AcRhH6 in R-3m (biaxial ε∥ = -2%, (0001) plane) was studied in PBEsol, where its calculated smallest direct gap equals 2.062 eV. Ir4P4Te3S in R3 (-3% biaxial strain in the (0001) plane) was studied in r2SCAN, where its volume equals 17.2 Å³/atom. Within r2SCAN, MgFePt2 in P4/mmm is found to have a volume of 14.7 Å³/atom. Within r²SCAN+rVV10, Cu2CdGeS2Se2 in Fmm2 (biaxial ε∥ = -1.2%, (001) plane) is found to have a calculated smallest direct gap of 0.484 eV.